Calculated properties

HfW5N6 (P-6m2); DFT (PBE); atomic volume 10.4 A^3/atom